First-principles data

[MS0] Pt5Au [P4/mmm], Ni-for-Pt substitution (site 3 of 3), 1-in-20 replacement: density of states within about 0.4 eV of the Fermi level = 1.200 states/eV per atom, spin polarisation near the Fermi level = -3.85 %, net spin moment of the cell = 2.248 μB, largest spin moment on one atom = 1.285 μB
[PBEsol+DMFT] Fe2PtPdNi2 [P4/mmm]: largest lasting moment of a d shell in the paramagnet = 2.632 μB, largest instantaneous moment of a d shell = 2.830 μB